Simulation summary

compound	symmetry	system	functional	remark	result
Zn4ZrSb2As2	P4/mmm, #123	-	MACE-MPA-0 (machine-learned potential)	-	shear modulus (VRH average) 17.93 GPa; E_VRH 48.90 GPa; C11 78.93 GPa; C12 36.03 GPa; C13 54.30 GPa; C33 113.4 GPa
ordered W0.5Mo0.5Te2	-	two-dimensional crystal	RPBE	-	electron affinity (EA) 3.51 eV
YBiCr2O6	R3	+2.4% biaxial strain in the (0001) plane	BLYP	-	calculated Eg 1.06 eV
SnGe3Si2N8	Pm, #6	-	DFT (PBEsol)	doubtful: it includes the strain energy of another functional's geometry	ΔEf -0.37 eV atom⁻¹